Computed values

r²SCAN gives H_O (one H on an O site) in amorphous In-Ga-Zn oxide with In:Ga:Zn = 1:1:4 (remark: a learned potential made the glass; not checked against measurements) a SD over sites of the vacancy-filling reaction energy per H atom, H2 gas as source, charge 0 before and +1 after filling, EF = E_CBM of 0.20 eV and a SD over sites of the vacancy-filling reaction energy per H atom, H2 gas as source, charge +2 before and +1 after filling, EF = E_CBM of 0.22 eV.